IrRhZnAl in No. 93 was studied in DFT (PBEsol) (remark: doubtful), where its D(E) averaged from about 0.4 eV below to about 0.4 eV above EF equals 0.329 states/eV per atom.
Within DFT (PBEsol), ZrCrGaC in No. 156 is found to have a D(E) averaged from about 0.4 eV below to about 0.4 eV above EF of 0.601 states/eV per atom, a spin polarization near EF of 11.27 % and a largest local magnetic moment (spin contribution) of 1.350 μ_B.
Co₂PtGaGe in No. 38 (at p = 6 GPa) was studied in DFT (r2SCAN), where its D(E) averaged from about 0.4 eV below to about 0.4 eV above EF equals 0.616 states/eV per atom and its largest local magnetic moment (spin contribution) equals 1.777 μ_B.
Fe8Co4PbGe3 in P-43m was studied in HISS, where its D(E) averaged from about 0.4 eV below to about 0.4 eV above EF equals 0.284 states/eV per atom, its spin polarization near EF equals -34.95 % and its largest local magnetic moment (spin contribution) equals 3.284 μ_B.
Mg₂Pt₉Ir in No. 123 was studied in vdW-DF2, where its D(E) averaged from about 0.4 eV below to about 0.4 eV above EF equals 0.978 states/eV per atom.
Zr₆TiV₃Ag₂ in No. 63 was studied in DFT (r2SCAN) (remark: not the ground state; doubtful), where its D(E) averaged from about 0.4 eV below to about 0.4 eV above EF equals 0.842 states/eV per atom, its spin polarization near EF equals -24.77 %, its largest local magnetic moment (spin contribution) equals 2.332 μ_B and its energy relative to the I4mm ordering equals 6.776 meV atom⁻¹.
Within DFT (PBEsol), Gd₃AlO in No. 115 (at p = 1.5 GPa) is found to have a D(E) averaged from about 0.4 eV below to about 0.4 eV above EF of 0.983 states/eV per atom and a largest local magnetic moment (spin contribution) of 6.913 μ_B.
CrTa₄NbB₆ in No. 10 was studied in HISS, where its D(E) averaged from about 0.4 eV below to about 0.4 eV above EF equals 0.192 states/eV per atom.
Within DFT (PBEsol), LuY₅Bi₆ in No. 12 is found to have a D(E) averaged from about 0.4 eV below to about 0.4 eV above EF of 0.173 states/eV per atom.
Cr2TaNbC4 in R-3m (R-3m order with 20% unlike pairs) was studied in DFT (r2SCAN), where its D(E) averaged from about 0.4 eV below to about 0.4 eV above EF equals 0.368 states/eV per atom, its spin polarization near EF equals 33.08 %, its largest local magnetic moment (spin contribution) equals 2.190 μ_B and its energy difference ΔE with respect to the R3̄m arrangement having 40% dissimilar-atom pairs equals 30.51 meV atom⁻¹.
Within MS0, In5BP6 in C2/m (at 20 GPa) is found to have a D(E) averaged from about 0.4 eV below to about 0.4 eV above EF of 0.300 states/eV per atom.
Nb₃VS₈ in No. 187 was studied in rVV10, where its D(E) averaged from about 0.4 eV below to about 0.4 eV above EF equals 0.643 states/eV per atom, its spin polarization near EF equals -9.59 %, its Voigt–Reuss–Hill shear modulus equals 27.28 GPa, its polycrystalline Young's modulus (Hill) equals 69.24 GPa, its stiffness matrix element C11 equals 162.7 GPa and its stiffness matrix element C12 equals 55.91 GPa.
Within DFT (PBEsol), Fe₃CuPtNi₇ in No. 47 is found to have a D(E) averaged from about 0.4 eV below to about 0.4 eV above EF of 0.901 states/eV per atom, a spin polarization near EF of -60.47 %, a Voigt–Reuss–Hill shear modulus of 100.8 GPa, a polycrystalline Young's modulus (Hill) of 262.6 GPa, a largest local magnetic moment (spin contribution) of 2.941 μ_B and a ν (Hill average) of 0.303.
Within BEEF-vdW, barium ozonide (BaO₆) in No. 15 (+3.6% shear, axes [001] and [010]) is found to have a D(E) averaged from about 0.4 eV below to about 0.4 eV above EF of 0.711 states/eV per atom.
LaB6 in Pm-3m was studied in HISS, where its D(E) averaged from about 0.4 eV below to about 0.4 eV above EF equals 0.106 states/eV per atom.
Sc2MnAgC in P4/mmm was studied in MVS, where its D(E) averaged from about 0.4 eV below to about 0.4 eV above EF equals 0.492 states/eV per atom and its largest local magnetic moment (spin contribution) equals 3.538 μ_B.